First-principles data

SrHfO3 (space group Pnma); r2SCAN shifted to the HSE06 gap; direct-transition absorption onset at α = 1 × 10⁴ cm⁻¹ 5.95 eV; calculated absorption onset energy minus bandgap 0.10 eV; direct-transition absorption onset at α = 10 × 10⁴ cm⁻¹ 6.31 eV; direct absorption coefficient at 589 nm 0.00 per μm; ideal solar cell efficiency for a 0.5 μm thick absorber with direct absorption only 0.0 %
PdAu8Sn2 (space group Immm); r2SCAN meta-GGA; ρλ along the worst axis 16.2 ×10⁻¹⁶ Ω m²
C12H11CuIN3S2 (space group P-1); r2SCAN+rVV10; Pugh's ductility index (B/G) 3.19; longitudinal sound velocity vL 2.80 km s⁻¹; shear wave velocity 1.32 km s⁻¹; average speed of sound 1.48 km s⁻¹; θ_Debye 190 K; minimum lattice thermal conductivity κ_min 0.56 W m-1 K-1
Sr4Au (space group I4/m); r2SCAN meta-GGA; mean Bader effective charge QB of Sr 0.66 e; mean Bader effective charge QB of Au -2.63 e
CaCoGa4 (space group Pmma); r2SCAN meta-GGA; N_3d(EF) of Ca in states/(eV·Ca atom) 0.18; N_3d(EF) of Co in states/(eV·Co atom) 0.49; N_4s(EF) of Ga in states/(eV·Ga atom) 0.022; N_4p(EF) of Ga in states/(eV·Ga atom) 0.19
Yb2Ni3B6 (space group Cmmm); r2SCAN meta-GGA; optical dielectric constant (real part, 633 nm) -6.1; imaginary part of the dielectric function at 633 nm 20
InTaS2 (space group P6_3/mmc); r2SCAN meta-GGA; magnitude of the Ta quadrupole coupling constant 805 MHz; Ta NQR frequency ν_NQR (highest line) 173 MHz; Vzz(S) 0.96 ×10²¹ V/m²; S-site field-gradient asymmetry parameter 0.00; magnitude of the S quadrupole coupling constant 1.61 MHz; S NQR frequency ν_NQR (highest line) 0.805 MHz
Sc3HfZr4N8 (space group R-3m); r2SCAN meta-GGA; enthalpy of formation -2.1 eV/atom